Calculated properties

1. Mn₂WGa (space group Fm-3m): r2SCAN+rVV10 energy of formation 0.00 eV/atom
2. BiSnCl₅ (space group P2₁): r2SCAN+rVV10 energy of formation -1.19 eV/atom
3. ZnBeTe2 (space group P4/nmm): r2SCAN+rVV10 energy of formation -0.26 eV/atom
4. InVO4 (space group I41/amd): r2SCAN meta-GGA energy of formation -2.22 eV/atom
5. Cu₂Ni₄Se₅ (space group P6₃/mmc): r2SCAN+rVV10 energy of formation -0.25 eV/atom
6. BiCuTiO₄ (space group P3): r2SCAN+rVV10 energy of formation -1.99 eV/atom
7. Y₂Cu₃As₄ (space group P4/nmm): r2SCAN+rVV10 energy of formation -0.84 eV/atom
8. Mn3Ru3Sn2Ge (space group P-62m): r2SCAN meta-GGA energy of formation -0.17 eV/atom
9. Ti₂TaVN₆ (space group P-4m2): r2SCAN meta-GGA energy of formation -1.32 eV/atom
10. Li₂PtS₃ (space group C2/m): r2SCANh energy of formation -0.96 eV/atom
11. Sr₃Ti₂ReO₉ (space group P-3m1): r2SCAN+U energy of formation -3.11 eV/atom
12. spinel cobalt rhodium oxide: r2SCAN+U energy of formation -1.11 eV/atom
13. Sc₂HfN (space group P6₃/mmc): r2SCAN meta-GGA energy of formation -1.05 eV/atom
14. CuNbO₃ (space group P2), no spin: r2SCAN meta-GGA energy of formation -2.15 eV/atom
15. PtTiO₄ (space group P2₁/c), no spin: r2SCAN meta-GGA energy of formation -1.96 eV/atom
16. BiRh2O6 (space group Pnnm): r2SCAN meta-GGA energy of formation -0.93 eV/atom
17. AgNbN2 (space group R-3m): r2SCAN meta-GGA energy of formation -0.49 eV/atom
18. SrSn₂Se₅ (space group P2₁/m): r2SCAN meta-GGA energy of formation -0.87 eV/atom
19. In2SiS5 (space group Pc): r2SCAN+rVV10 energy of formation -0.74 eV/atom
20. LiScGaZr₂N₅ (space group P3m1): r2SCAN meta-GGA energy of formation -1.52 eV/atom
21. W₃Ni (space group P-1): r2SCAN meta-GGA energy of formation 0.02 eV/atom
22. CuMn₃CrO₈ (space group R3m): r2SCAN+U energy of formation -1.79 eV/atom
23. Cr₃SiTe₄ (space group P6/mmm), no spin: r2SCAN meta-GGA energy of formation 0.32 eV/atom
24. InTi₄O₄ (space group C2/m): r2SCAN meta-GGA energy of formation -2.45 eV/atom